According to PBEsol ΔSCF on r2SCAN+rVV10 geometries, a surface Zn atom (bonded to H and 3 O; 1.1 Å below the adsorbate-free surface's top heavy atom) beside reacted SiH3(NiPr2) (split into C6H16NSi (on O) and H (on Zn)) on hydroxylated wurtzite ZnO(0001) (5.6 bridging OH/nm²) (coverage 0.92 × 10¹⁴ cm⁻²) (remark: its lab check passed, but had no case like this; the slab has an unscreened polarization field; the slab's own field lowers the top's lines by roughly 0.2 eV against the substrate's; its calibration, in a metal, may not carry over; other products may be lower) has a core-level Zn 2p3/2 binding energy (from the vacuum level of the adsorbate-free surface, calibrated to one measured line) of 1024.09 eV.

At the PBEsol ΔSCF on r2SCAN+rVV10 geometries level, a surface Zn atom (bonded to 3 S, and to O of the adsorbate; 2.0 Å below the adsorbate-free surface's top heavy atom) beside reacted O3 (split into 3 × O (on S and Zn)) on bare zinc-blende ZnS(110) (coverage 0.82 × 10¹⁴ cm⁻²) (remark: its lab check passed, but had no case like this; its calibration, in a metal, may not carry over; other products may be lower) shows a core-level Zn 2p3/2 binding energy (from the vacuum level of the adsorbate-free surface, calibrated to one measured line) of 1027.28 eV.

According to PBEsol ΔSCF on r2SCAN+rVV10 geometries, a Zn atom (in C2H5Zn; bonded to C, and to 2 O of the surface) of the adsorbed product of the step O-H* + ZnEt2 → O-ZnEt* + C2H6 on GaAs (110) face with all top gallium sites singly occupied by OH and all top arsenic sites singly occupied by hydrogen (coverage 0.74 × 10¹⁴ cm⁻²) (remark: its lab check passed, but had no case like this; the surface is metastable, as it has a lower form; its calibration, in a metal, may not carry over; the product may have lower forms) has a core-level Zn 2p3/2 binding energy (from the vacuum level of the adsorbate-free surface, calibrated to one measured line) of 1026.09 eV.